Simulation summary

r2SCAN+rVV10 gives Y3Ag2Zn9 (Immm) a heat of formation of -0.36 eV/atom.
r2SCAN predicts that A-site-ordered spinel CuInCr4S8 has a heat of formation of -0.98 eV/atom.
When MgB4 (Pnma) is measured, the formation enthalpy is -25.1 kcal/mol (298 K, high-temperature equilibrium). r2SCAN predicts that MgB4 (magnesium tetraboride) (Pnma) has a heat of formation of -0.17 eV/atom.
r2SCAN gives Ag3Au2Sn (Fddd) a heat of formation of -0.03 eV/atom.
r2SCAN+rVV10 predicts that Na2PbO2 (P-1) has a heat of formation of -1.45 eV/atom.
rev-vdW-DF2 predicts that Bi2In2Te5 (P-3m1) has a heat of formation of -0.20 eV/atom.
r2SCAN gives Ca4CrN4 (Pnma) a heat of formation of -1.05 eV/atom.
r2SCAN+rVV10 predicts that NbW (Cmmm) has a heat of formation of -0.04 eV/atom.
r2SCAN predicts that CeCoAl4 (Pmma) has a heat of formation of -0.49 eV/atom.
r2SCAN+rVV10 predicts that LiPdIn4 (I4/mcm) has a heat of formation of -0.35 eV/atom.
HSE06 gives Cd3ZnSe4 (P-43m) a heat of formation of -0.78 eV/atom.
r2SCAN+rVV10 gives GaAlTe3 (Cc) a heat of formation of -0.45 eV/atom.